Computed values

Crystal & Space group & Theory & Calculated E_g (monolayer) [eV] & Calculated E_g (monolayer, with SOC) [eV] \\
\hline
Cs2H12N6Sn & P-3 & r2SCAN+rVV10 & 3.13 & 3.10 \\